HfSe8Si2Sn (space group Pmmm, No. 47) was studied in SevenNet-0 (machine-learned potential) (remark: doubtful: it relaxed to a cell whose proportions differ from the given one's by over 8%), where its volume equals 27.1 Å³/atom.
Se5Te3W4 (space group P3m1, No. 156) was studied in SevenNet-0+D3(BJ) (machine-learned potential), where its volume equals 21.7 Å³/atom.